First-principles data

Q: What does DFT (PBEsol) give for a substitutional Ag impurity at the Al site (Ag$_{Al}$) in B2 AlRu (remark: not checked against measurements)?
A: The isotropic principal value of the elastic dipole (positive if it expands the crystal) is 5.4 eV.

Q: What does DD-r2SCAN give for Be on a lattice site (Be$_{C}$) in diamond (C) (minimum-energy configuration at every charge state)?
A: The isotropic principal value of the elastic dipole (positive if it expands the crystal) (charge -2, Fermi level at the valence band top) is 11.9 eV.

Task: estimate the DD-r2SCAN result for Ru on a lattice site (Ru$_{Ge}$) in diamond-cubic Ge (No. 227) (minimum-energy configuration at every charge state).
Answer: isotropic principal value of the elastic dipole (positive if it expands the crystal) (charge 0) -1.9 eV

Task: estimate the RPBE result for Mn on a lattice site (Mn$_{Ag}$) in fcc Ag (remark: the same calculation in PBEsol missed its lab check).
Answer: isotropic principal value of the elastic dipole (positive if it expands the crystal) -1.1 eV

Task: estimate the DD-r2SCAN result for N on O's site in Cu2O (Pn-3m) (in its lowest form at each charge) (remark: not checked against measurements).
Answer: isotropic principal value of the elastic dipole (positive if it expands the crystal) (charge -1, Fermi level at the valence band top) -1.7 eV

Task: estimate the DFT (PBEsol) result for Ge on a lattice site (Ge$_{Cu}$) in fcc Cu (remark: this method missed its lab check).
Answer: isotropic principal value of the elastic dipole (positive if it expands the crystal) 3.7 eV

Q: What does hybrid DFT (HSE06) give for interstitial Cr (Cr$_{i}$) in zinc-blende Si$_{0.5}$Ge$_{0.5}$ (ordered alloy, lowest-energy configuration along the migration path) (remark: a rival form or path lies close; not checked against measurements)?
A: The isotropic principal value of the elastic dipole (positive if it expands the crystal) (charge +1, Fermi level at the valence band top) is 6.1 eV.

Task: estimate the RPBE result for a single vacancy (V$_{Al}$) in Al (No. 225) (lowest-energy structure on the migration pathway) (remark: the same calculation in PBEsol missed its lab check).
Answer: isotropic principal value of the elastic dipole (positive if it expands the crystal) -2.2 eV

Q: What does DD-r2SCAN give for a substitutional Hg impurity at the Mg site (Hg$_{Mg}$) in periclase (MgO) (minimum-energy configuration at every charge state) (remark: the supercell may bias an open shell's anisotropy; not checked against measurements)?
A: The isotropic principal value of the elastic dipole (positive if it expands the crystal) (charge +2, Fermi level at the valence band top) is 12.0 eV.

Q: What does hybrid DFT (HSE06) give for a substitutional P impurity at the Si site next to interstitial H (P$_{Si}$–H$_{i}$) in 3C-SiC (minimum-energy configuration at every charge state) (remark: not checked against measurements)?
A: The isotropic principal value of the elastic dipole (positive if it expands the crystal) (charge 0) is -0.6 eV.

Q: What does RPBE give for a substitutional Cr impurity at the Sc site (Cr$_{Sc}$) in L12 ScAl$_3$ (remark: not checked against measurements)?
A: The isotropic principal value of the elastic dipole (positive if it expands the crystal) is -4.1 eV.

Task: estimate the DFT (r2SCAN) result for Co on a lattice site (Co$_{W}$) in body-centered cubic W (remark: the same calculation in PBEsol missed its lab check).
Answer: isotropic principal value of the elastic dipole (positive if it expands the crystal) -6.8 eV

Task: estimate the DFT (PBEsol) result for a substitutional Zr impurity at the Ti site (Zr$_{Ti}$) in cubic TiC (remark: not checked against measurements).
Answer: isotropic principal value of the elastic dipole (positive if it expands the crystal) 10.3 eV

Q: What does DFT (r2SCAN) give for interstitial Na (Na$_{i}$) in cubic InP (No. 216) (lowest-energy structure on the migration pathway) (remark: this method missed its lab check)?
A: The isotropic principal value of the elastic dipole (positive if it expands the crystal) (charge +1, Fermi level at the valence band top) is 7.2 eV.

Task: estimate the RPBE result for Ru on a lattice site (Ru$_{Pt}$) in Pt (No. 225) (remark: the same calculation in PBEsol missed its lab check).
Answer: isotropic principal value of the elastic dipole (positive if it expands the crystal) -2.9 eV

Task: estimate the DD-r2SCAN result for interstitial Y (Y$_{i}$) in diamond cubic Si (No. 227) (minimum-energy configuration at every charge state) (remark: the spin is unsure).
Answer: isotropic principal value of the elastic dipole (positive if it expands the crystal) (charge 0) 12.9 eV